Ta substituting for Al at the Σ3 (112)[1-10] symmetric tilt grain boundary in CsCl-type RuAl (solute concentration per unit boundary area: 1.15 nm⁻²) was studied in PBEsol (remark: not checked against measurements), where its segregation energy from the same sort of site in bulk RuAl (negative if bound) (most stable site) equals -0.20 eV.